Simulation summary

compound & symmetry & case & method & remark & result \\
\hline
gaseous BiMe2 & - & name: dimethylbismuth & ωB97X-D3(BJ) & - & Hirshfeld charge q(Bi) 0.24 e; Hirshfeld charge per methyl ligand -0.12 e; spin population (Hirshfeld) of the bismuth atom 0.91; Hirshfeld spin population of each methyl group bound to the central atom 0.05 \\
the reaction RuF5* + BH2* → RuF4* + BH2F* on Ru(0001) & - & - & harmonic transition-state theory on r²SCAN+rVV10//rev-vdW-DF2 & the same calculation in rev-vdW-DF2 missed its lab check on barriers; a bond is so stretched that an adsorbate may be little more than its pieces; further bonds break past the saddle & log10(k$_{rev}$/s⁻¹) at 300 °C, per site at unit coverages -4.2 \\
tmeda adsorbed on Al/Co-terminated CoAl(110) & - & tmeda: tetramethylethylenediamine & RPBE//rev-vdW-DF2 & the same calculation in rev-vdW-DF2 missed its lab check & E$_{ads}$ (negative if bound) 0.26 eV; E$_{form}$ (ref. CH$_4$(g), NH$_3$(g), H$_2$(g)) 7.41 eV \\
atomic F adsorbed on Ni/Si-terminated NiSi(010) (axes b < a < c) & - & - & RPBE//rev-vdW-DF2 & the same calculation in rev-vdW-DF2 missed its lab check & E$_{ads}$ (negative if bound) -4.99 eV; formation energy with HF(g) and H$_2$(g) as reference states -1.31 eV \\
IrCl(CO)3 adsorbed on Al/Ir-terminated IrAl(110) & - & - & detailed balance with unit sticking on optB88-vdW//rev-vdW-DF2 & the same calculation in rev-vdW-DF2 missed its lab check on binding energies; some starts fell apart, so it may be short-lived & common logarithm of the desorption rate coefficient k$_{des}$ in s⁻¹ at 200 °C -11.6; common logarithm of the desorption rate coefficient k$_{des}$ in s⁻¹ at 300 °C -6.3; common logarithm of the desorption rate coefficient k$_{des}$ in s⁻¹ at 400 °C -2.6 \\
fcc-Ir(111)/bcc-Ta(110) (4 ML)/fcc-Ir(111) junction & - & listed from the bottom up, matched at 6:5:6 surface cells, strained by up to 0.9%, each crystal's close-packed rows turned from the last one's by 19° then 19°, the two leads twinned & DFT (PBEsol) & the same calculation in r2SCAN missed its lab check; an idealized interface & adhesion energy between the tantalum layer and the upper iridium 5.79 J/m2 \\
Pt & #225 & isolated 3.05 nm thick (110) slab, 22 atomic layers & DFT (PBEsol) & - & Fermi-level DOS per atom 2.05 states/(eV atom) \\
amorphous HfO$_2$ with 6.7 OH per 100 Å² of surface & - & reaction O-H* + HfCp2Cl2 → O-Hf(C5H5)2Cl* + HCl (HfCp2Cl2 = dichlorobis(cyclopentadienyl)hafnium), 1.19 nm² cell & ωB97M-V//r²SCAN+rVV10 & not checked against measurements; one patch of a glass that a learned potential made & energy of the adsorbed products relative to the separated reactants -0.78 eV; reaction energy from the separated reactants to the separated products -0.35 eV; desorption energy of the gaseous by-product 0.43 eV \\
corundum (Al$_2$O$_3$) & - & C replacing Al ($\mathrm{C_{Al}}$), charge 0, spin 1/2, about C3 symmetry, nucleus: Al with 6 O at 1.86 to 1.96 Å, 5.72 Å from the atom with the most spin, mean of 3 alike & HSE06 hybrid DFT & the isotropic part lacks core polarization & isotropic ²⁷Al HFCC 2.08 MHz; axial part b of the aluminum-27 hyperfine interaction (A∥ = A$_{iso}$ + 2b) 0.21 MHz \\
gas-phase dissociative ionization e⁻ + BF3(thf) → BF3⁺ + THF + 2 e⁻ & - & thf: tetrahydrofuran & B2GP-PLYP-D3(BJ)//ωB97X-D3(BJ) & not checked against measurements & 0 K thermochemical threshold energy 16.16 eV \\
reaction Al(CH$_3$)$_2$ClF(a) → Al(CH$_3$)$_2$Cl(a) + F(a) on Al-terminated γ-TiAl(110) & - & - & r²SCAN+rVV10//rev-vdW-DF2 & this method puts whole depositions too far uphill; the slab's lower magnetic state isn't used & reaction energy for separately adsorbed reactants and products 0.36 eV \\
polar orthorhombic (Pca21) HfO2 with Ca on 3.12% of the cation sites and compensating vacancies on 1.56% of the O sites & - & (111) film at +2% biaxial strain, one quasi-random Hf31CaO63 cell, lowest unconstrained path found for polarization reversal in 32 formula units & r²SCAN+rVV10 & not checked against measurements; the path passes a structure below both polar states & transition-state energy for polarization switching, relative to the initial polar state 32.6 meV per formula unit \\
Ir & #225 & isolated 0.41 nm thick (110) slab, 3 atomic layers, 300 K, current along [1-10] & RPBE on rescaled r²SCAN geometries & not checked against measurements & Sharvin conductance per unit width with E$_F$ shifted by -0.2 eV 8.31 G₀/nm; Sharvin conductance per unit width with E$_F$ shifted by -0.1 eV 7.54 G₀/nm; Sharvin conductance per unit width with E$_F$ shifted by +0.1 eV 12.0 G₀/nm; Sharvin conductance per unit width with E$_F$ shifted by +0.2 eV 12.0 G₀/nm \\
polar orthorhombic (Pca21) Hf0.5Zr0.5O2 with Y on 6.25% of the cation sites and compensating vacancies on 1.56% of the O sites & - & (111) film at +2% biaxial strain, one quasi-random Hf15Zr15Y2O63 cell, uniform polarization reversal with oxygen crossing the cation planes, through Pbcm & r2SCAN meta-GGA & not checked against measurements & transition-state energy for polarization switching, relative to the initial polar state 169.9 meV per formula unit; ΔE(reversed − initial), same dopant site occupancy -2.7 meV per formula unit; P$_s$ = ΔP/2 along the c axis 71.5 μC/cm² \\
amorphous In-Ga-Zn oxide (In:Ga:Zn = 10:1:1) & - & O atom (bonded to 2 In, 1 Ga and 1 Zn; 3.38 Å from the defect) at interstitial H (charge -1; as H on metal; nearest metals Zn at 1.8 Å, In at 2.0 Å, In at 2.1 Å, Zn at 3.2 Å and In at 3.3 Å) & HSE06 on r²SCAN geometries & such values missed their lab check; a learned potential made the glass; usually not the lowest form at this charge & ¹⁷O QCC (C_Q) 2.96 MHz \\
tetragonal (P42/nmc) ZrO2 & - & clamped to the polar phase's (111) plane at 0% biaxial strain, in its own lowest orientation & r²SCAN+rVV10 & - & ECN of Zr 6.6; d$_{mean}$(Zr), bond length 2.154 angstrom; ECN of O 3.3; d$_{mean}$(O), bond length 2.154 angstrom \\